Computed values

Task: estimate the r2SCAN result for MgO (Fm-3m) (remark: doubtful: it includes the strain energy of another functional's geometry).
Answer: E_form -2.96 eV atom⁻¹
When MgO (Fm-3m) is measured, the formation enthalpy is -601 kJ/mol (cubic).

Task: estimate the PET-OMat-S (machine-learned potential) result for Mg4Bi2Se (P4/mmm).
Answer: E_form -0.20 eV atom⁻¹

Task: estimate the optB88-vdW result for ordered Sc0.625Al0.375N (Pm, No. 6) (Pm-ordered, unlike-pair fraction 33%) (remark: doubtful: it includes the strain energy of another functional's geometry).
Answer: E_form -1.87 eV atom⁻¹

Q: What does PET-OMat-S (machine-learned potential) give for InSbNAs (P3m1)?
A: The E_form is 0.35 eV atom⁻¹.

Q: What does PBEsol give for 4H-SiC?
A: The E_form is -0.27 eV atom⁻¹.
When SiC (P63mc) is measured, the formation enthalpy is -66.6 kJ/mol, or -0.345 eV/atom (4H).

Q: What does PBE give for Zr2Nb3N5 (P-6m2) (remark: doubtful: it includes the strain energy of another functional's geometry)?
A: The E_form is -1.43 eV atom⁻¹.

Q: What does LDA give for Zr6AlSiC4 (P-6m2) (remark: doubtful: it includes the strain energy of another functional's geometry)?
A: The E_form is -0.87 eV atom⁻¹.

Task: estimate the PBE result for MgZn4O5 (P63mc) (remark: doubtful: it includes the strain energy of another functional's geometry).
Answer: E_form -1.63 eV atom⁻¹

Q: What does PBEsol+D3 give for ordered In0.5Ga0.5Sb (Ima2, No. 46)?
A: The E_form is -0.08 eV atom⁻¹.

Task: estimate the PBE+D3 result for Ba3Sn2 (P43212) (remark: doubtful: it includes the strain energy of another functional's geometry).
Answer: E_form -0.85 eV atom⁻¹

Task: estimate the PBE result for ordered Si0.5Ge0.5O2 (P-42_1m, No. 113) (remark: doubtful: it includes the strain energy of another functional's geometry).
Answer: E_form -2.09 eV atom⁻¹

Q: What does RPBE give for Hf2Ti3O10 (R-3m)?
A: The E_form is -2.88 eV atom⁻¹.

Q: What does SevenNet-l3i5+D3(BJ) (machine-learned potential) give for Zn3InGaO6 (R3m)?
A: The E_form is -1.45 eV atom⁻¹.

Task: estimate the PBE result for W7Nb (P-4m2, No. 115).
Answer: E_form 0.09 eV atom⁻¹

Q: What does WC give for Ba2AuGaO4 (P4/mmm) (remark: doubtful: it includes the strain energy of another functional's geometry)?
A: The E_form is -1.66 eV atom⁻¹.

Task: estimate the PBEsol result for Hf2SiNb2N5 (Immm, No. 71).
Answer: E_form -1.24 eV atom⁻¹